Computed values

Calculations on a FePt(001)/Si(100) junction with r²SCAN+rVV10 yield a shortest interatomic distance across the interface of 2.42 Å and a potential step due to the interface dipole of 0.0873 eV.
With r²SCAN+rVV10, we obtain for a BiGaO3(100)/trigonal SiO2(10-10) junction, fit 2 a shortest interatomic distance across the interface of 1.63 Å.
Calculations on a ZrC(100)/Ga2AsP(100) [zincblende (110)] junction with r²SCAN+rVV10 yield a shortest interatomic distance across the interface of 1.84 Å and a potential step due to the interface dipole of 0.0290 eV.
Calculations on a V2AlC(0001)/LuTaO4(010) junction with r²SCAN+rVV10 yield a shortest interatomic distance across the interface of 1.99 Å and a potential step due to the interface dipole of 0.562 eV.
Calculations on an Au(110)/GeS(001) junction, fit 3 with r²SCAN+rVV10 yield a shortest interatomic distance across the interface of 2.46 Å and a potential step due to the interface dipole of 0.259 eV.
With r²SCAN+rVV10, we obtain for a Hf5Si3(0001)/TlInSe2(100) junction a shortest interatomic distance across the interface of 2.60 Å and a potential step due to the interface dipole of -1.72 eV.
With r²SCAN+rVV10, we obtain for Fm-3m TiN(100) on Pm-3m Ca3BiN(100) a shortest interatomic distance across the interface of 1.85 Å and a potential step due to the interface dipole of 1.13 eV.
With r²SCAN+rVV10, we obtain for an YMg(110)/SrO(100) junction a shortest interatomic distance across the interface of 2.27 Å and a potential step due to the interface dipole of 3.65 eV.
With r²SCAN+rVV10, we obtain for a Ti2N(210)/PrOI(001) junction a shortest interatomic distance across the interface of 2.82 Å and a potential step due to the interface dipole of 0.709 eV.
Calculations on a HfW2(100)/cubic BN(110) junction with r²SCAN+rVV10 yield a shortest interatomic distance across the interface of 2.06 Å and a potential step due to the interface dipole of -1.28 eV.
Calculations on a NdSe(100)/NiF2(100) junction with r²SCAN+rVV10 yield a shortest interatomic distance across the interface of 2.28 Å and a potential step due to the interface dipole of -3.22 eV.
Calculations on a HfTe3(001)/rhombohedral Al2O3(0001) junction with r²SCAN+rVV10 yield a shortest interatomic distance across the interface of 2.85 Å and a potential step due to the interface dipole of -0.809 eV.